Calculated properties

compound & case & method & remark & energy of reactive adsorption from the gas phase, negative for exothermic adsorption [eV] \\
\hline
SiH$_{3}$Cl on an unpassivated Si(100) wafer surface, p(2×2) with buckled dimers & coverage 0.85 per nm², reacted: split into SiH3 (on Si) and Cl (on Si), 1 Si-Cl bond opened & r²SCAN+rVV10 & this method missed its lab check; other products may be lower & -2.34 \\
CF$_{3}$-adsorbed α-cristobalite SiO$_{2}$ (101) surface, 4.9 single silanol groups/nm² & coverage 0.61 per nm², reacted: split into CHOF2 (with OH from the surface, unbound) and F (on Si), 1 C-F bond opened & HSE06-D3//r²SCAN+rVV10 & the same calculation in r2SCAN+rVV10 missed its lab check; other products may be lower & -1.09 \\
MeOH adsorbed on bare monoclinic HfO2(001) & coverage 0.95 per nm², reacted: split into CH3O (on Hf) and H (on O), 1 O-H bond opened & rev-vdW-DF2//r²SCAN+rVV10 & the surface is metastable, as it has a lower form; other products may be lower & -2.49 \\
SiMe3(NHSiMe3) adsorbed on bare monoclinic ZrO2(-111) & coverage 0.75 per nm², reacted: split into SiC3H9 (on O) and SiC3H10N (on Zr), 1 Si-N bond opened & RPBE-D3//r²SCAN+rVV10 & not checked against measurements; other products may be lower & -1.89 \\
BCl$_{3}$ on an otherwise clean Ru(0001) surface & coverage 0.99 per nm², reacted: split into BCl2 (on Ru) and Cl (on Ru), 1 B-Cl bond opened & r²SCAN+rVV10 & this method missed its lab check; other products may be lower & -2.94 \\